Q: What does PBEsol give for SrAgSF [P4/nmm, #129] (uniaxial strain ε = -1.2% along [001]) (remark: without LO-TO splitting)?
A: The highest optical phonon frequency at Γ is 311 1/cm.

Q: What does HSEsol give for a sheet of PtSSe (remark: doubtful: this k-mesh is coarse for a metal)?
A: The vacuum work function is 4.86 eV.

Task: estimate the r2SCAN result for NbNiAl2 [I-4m2].
Answer: atomic volume 14.6 Å^3/atom

Task: estimate the GLLB-SC result for SnGeTe2 [R3m, #160].
Answer: theoretical minimum direct band gap 0.920 eV

Q: What does PET-OMat-S (machine-learned potential) give for Cd2Hg6S5Se3 [P3m1, #156]?
A: The lowest Γ-point phonon frequency excluding acoustic modes (imaginary reported as negative) is 14.16 1/cm.

Task: estimate the PW91 result for hafnium mononitride [F-43m, #216].
Answer: density of electronic states g(E) within roughly 0.2 eV on either side of the Fermi level 0.329 states/eV per atom and mean carrier speed at the Fermi energy 7.295 10⁵ m/s

Q: What does revTPSS give for TaNb2N3 [Pmn21, #31] (biaxially strained by +1.6% in the (001) plane)?
A: The density of electronic states g(E) within roughly 0.4 eV on either side of the Fermi level is 0.090 states/eV per atom.

Q: What does PBEsol give for KLuSn2O6 [P4/mmm, #123]?
A: The atomic volume is 12.9 Å^3/atom.

Q: What does rev-vdW-DF2 give for Mo2SeTe3 [P-6m2, #187]?
A: The a is 3.479 Å, the density is 7.443 g cm⁻³ and the average nearest-neighbour interatomic distance is 2.669 Å.

Q: What does LDA give for Cd6S3Se2Te [P31m] (+1.5% uniaxial strain along [1-100])?
A: The atomic volume is 26.9 Å^3/atom.

Task: estimate the PBEsol result for chalcopyrite ZnSiAs2 [I-42d] (-3% biaxial strain in the (001) plane) (remark: without LO-TO splitting).
Answer: highest optical phonon frequency at Γ 407 1/cm

Q: What does AM05 give for cobalt digermanide [Cmce, #64] (+1% (001) biaxial strain, out-of-plane dimension fixed)?
A: The density of electronic states g(E) within roughly 0.4 eV on either side of the Fermi level is 0.433 states/eV per atom.

Task: estimate the BKS (force field) result for SiO2 [P6222] (+3% biaxial strain in the (0001) plane, other dimensions held).
Answer: energy relative to the unstrained structure 26.90 meV atom⁻¹ and average of the two in-plane principal stresses (tension taken as positive) 9.950 GPa

Q: What does PBE give for InGa3AlN5 [Cm, #8] (uniaxial strain ε = +1% along [100])?
A: The theoretical energy gap is 1.18 eV.

Q: What does PBEsol give for In2Al2PAs3 [Cm, #8] (uniaxial strain ∥ [010]: -2.4%, transverse dimensions constant)?
A: The energy relative to the unstrained structure is 5.519 meV atom⁻¹ and the applied uniaxial stress (σ > 0 for tension) is -3.011 GPa.

Task: estimate the PBE result for In3PAsSb [Cm, #8] (-3.6% (001) biaxial strain, out-of-plane dimension fixed).
Answer: energy relative to the unstrained structure 29.60 meV atom⁻¹ and average of the two in-plane principal stresses (tension taken as positive) -4.645 GPa